When an O atom (neighbours Zn at 1.91 Å (which has 3 O), Zn at 2.00 Å (5 O), Zn at 2.04 Å (4 O), Zn at 2.20 Å (5 O); 2.49 Å from the defect) at an O vacancy holding one H (charge +1; as H on metal; the missing O was bonded to 4 Zn; nearest metals Zn at 1.8 Å, Zn at 1.8 Å, Zn at 2.0 Å, Zn at 2.4 Å and Zn at 3.1 Å) in amorphous In-Zn-O with In:Zn = 1:2 is calculated with DFT-r2SCAN (remark: such values missed their lab check; a learned potential made the glass), the ¹⁷O quadrupolar coupling constant C_Q is 2.77 MHz and the EFG asymmetry parameter η is 0.32. When an N atom (bonded to 2 C and Si, and to Ga of the surface; one of 2 alike) of intact adsorbed SiMe2(NMe2)2 on β-Ga2O3 (010) surface without adsorbates (coverage 0.73 × 10¹⁴ cm⁻²) is calculated with PBEsol ΔSCF on r2SCAN+rVV10 geometries (remark: its lab check passed, but had no case like this; the surface is metastable, as it has a lower form; at best metastable, as a reacted form is lower), the N 1s binding energy (referenced to the vacuum level of the adsorbate-free surface, calibrated to one measured line) is 406.13 eV. When an O atom (bonded to 1 In, 1 Ga and 2 Zn; 3.31 Å from the defect) at an O vacancy holding two H (charge +2; as one H on metal and a hydroxyl; the missing O was bonded to 4 Zn; nearest metals Zn at 1.8 Å, Zn at 2.1 Å, Zn at 2.7 Å, Zn at 2.9 Å and Ga at 3.5 Å) in In-Ga-Zn oxide (amorphous, 1:3:6 metal atomic ratio) is calculated with DFT-r2SCAN (remark: not checked against measurements; a learned potential made the glass; without the cell's charged background, about 0.2 eV higher per unit of positive charge; with the core hole its sign may differ), the initial-state O 1s binding energy relative to the average for oxygen in the defect-free film is 0.37 eV and the O 1s binding energy shift in the initial-state approximation, relative to the same atom without the defect is 0.07 eV. When a Mg–vacancy defect pair (Mg_Al–V_O) in θ-Al2O3 (charge 0, spin 1/2, on the O site with 3 Al at a mean 1.83 Å and the Al site with 6 O at a mean 1.93 Å, about C1 symmetry, nucleus: O with 3 Al at 1.74 to 1.89 Å, 1.74 Å from the atom with the most spin, the lower in isotropic coupling's size of 2 such) is calculated with DFT-HSE06 (remark: this charge is never the stable one), the p contribution to the site's PAW-sphere spin magnetisation is 0.027 electrons. We ran DFT-r2SCAN on a Ga atom (bonded to 4 O; 3.20 Å from the defect) at an O vacancy (charge +2; the missing O was bonded to 3 Ga; nearest metals Ga at 2.1 Å, Ga at 2.5 Å, Ga at 2.8 Å, Ga at 3.1 Å and Ga at 3.2 Å) in amorphous In-Ga-O with In:Ga = 1:5 (remark: not checked against measurements; a learned potential made the glass; without the cell's charged background, about 0.2 eV higher per unit of positive charge; with the core hole its sign may differ) and found that its initial-state Ga 1s binding energy relative to the average for gallium in the defect-free film is 0.36 eV and its Ga 1s binding energy shift in the initial-state approximation, relative to the same atom without the defect is -0.01 eV. We ran DFT-r2SCAN on one sulfur atom introduced into the amorphous Ti37Al27C36 structure (in the deepest energy well of each simulation box, averaged over boxes) (remark: a most stable site has a host atom moved to another place, and a lower one may have been missed; a learned potential made the glass) and found that its minimum S–host separation is 2.34 angstrom and its first-shell coordination number of S is 6.3. When the band of the Ru-C stretch of CH bonded to two C and Ru (mixed with the skeletal bend at CH bonded to two C and Ru; the higher in wavenumber of 2 such; one mode per cell) at the reacting site after the step RuCp2 → Ru(C5H5)* + C5H5* on Ru(0001) with no preadsorbed species (1.0 nm² supercell) is calculated with rev-vdW-DF2 (remark: not checked against measurements; the product may have lower forms), the infrared band strength per cell for out-of-plane polarisation is 0.0 km/mol. When CH3CH2CH2CH2* on Si-terminated HfSi(210) (cell axes b < c < a) is calculated with r2SCAN+rVV10//rev-vdW-DF2 (remark: the same calculation in rev-vdW-DF2 missed its lab check), the reaction energy of formation from gaseous CH4 and gaseous H2 is 2.40 eV. When CCF_ads on iridium (100) is calculated with optB88-vdW//rev-vdW-DF2 (remark: the same calculation in rev-vdW-DF2 missed its lab check), the formation energy w.r.t. CH4(g) + HF(g) + H2(g) is 2.66 eV. When an In atom (bonded to 6 O at 2.13 to 2.46 Å) in amorphous In-Ga-Zn oxide (In:Ga:Zn = 4:1:1) (defect-free, quenched sample 6) is calculated with LAK on r2SCAN geometries (remark: such values missed their lab check, which had only other elements; a learned potential made the glass), the ¹¹⁵In nuclear quadrupole coupling constant (C_Q) is 200 MHz. We ran DFT-r2SCAN on substitutional manganese on the yttrium site in bixbyite Y$_{2}$O$_{3}$ (6-fold O-coordinated Y site, mean distance 2.28 Å, total magnetic moment 3 μB for q = +1 and 4 μB for q = 0) (remark: such values missed their lab check) and found that its Franck–Condon relaxation energy in charge state +1 after a vertical transition from charge state 0 is 1.43 eV, its Huang–Rhys factor in charge state +1, starting from the geometry of charge state 0 is 32, its 1D effective phonon energy ħΩ, charge +1, +1/0 CCD is 41 meV, its Franck–Condon relaxation energy in charge state 0 after a vertical transition from charge state +1 is 1.51 eV, its Huang–Rhys factor in charge state 0, starting from the geometry of charge state +1 is 43 and its 1D effective phonon energy ħΩ, charge 0, +1/0 CCD is 31 meV. When substitutional Ir at the Si site 1.6 Å below the Ni/Si-terminated NiSi(010) surface (axes chosen so that b < a < c) is calculated with RPBE on rescaled rev-vdW-DF2 geometries (remark: the same calculation in rev-vdW-DF2 missed its lab check on pure metals; a host atom moved far off its site; metastable, as a structure with a displaced host atom lies lower), the substitution energy of Ir for Si relative to bulk Ir and bulk Si is 0.66 eV and the E_seg (vs. equivalent site 5.0 Å deep, negative when this site is preferred) is -1.53 eV. We ran LAK on r2SCAN geometries on an O atom (bonded to 4 In; 3.78 Å from the defect) at interstitial H (charge -1; as a hydroxyl; nearest metals In at 2.4 Å, In at 2.7 Å, In at 2.8 Å, In at 2.8 Å and Zn at 3.2 Å) in amorphous In-Zn-O with In:Zn = 5:1 (remark: such values missed their lab check; a learned potential made the glass; it may ionize in a larger cell; metals trap two of the electrons, and in HSE06 such forms are almost never as stable as charge +1; includes a lasting rearrangement of the glass) and found that its ¹⁷O quadrupolar coupling constant C_Q is 1.91 MHz. When the reaction AlCl* + H* → Al* + HCl* on θ-CuAl2(101) is calculated with non-spin-polarized r2SCAN+rVV10//rev-vdW-DF2 in VASP (remark: the same calculation in rev-vdW-DF2 missed its lab check; these minima needn't be the lowest), the activation barrier of the forward step, referenced to the local minimum just before the saddle point is 1.467 eV and the reverse barrier from the local minimum just after the transition state is 0.251 eV. When a La–vacancy defect pair (La_Hf–V_O) in zircon-type HfSiO4 (charge +2, spin 1/2, about C1 symmetry, nucleus: La with 7 O at 2.28 to 2.44 Å, part of the defect, 4.83 Å from the atom with the most spin) is calculated with PBEsol on HSE06 geometries (remark: the defect's images may have set the spin's place), the spin-up minus spin-down electron count in the atom's Voronoi cell is 0.007 electrons. We ran HSE06-D3(BJ)//r2SCAN+rVV10 on the etch step *AlF2 + *N + HF(g) + H2O(g) → *AlF2-F + *N-H + H2O(g) (HF splitting its H-F bond over AlF2 and N, with H2O as the proton's relay) on AlN(0001) slab at 75 % F coverage, counted per top-layer Al (1.00 nm² supercell) (remark: not checked against measurements; a barrierless path may exist; a higher saddle may lie on the way; a lower path may exist; other bonds change too; the polar slab has an unscreened field; the saddle covers only a later part of the step) and found that its overall activation energy (maximum energy rise from any state to any later state, desorption included) is 3.86 eV.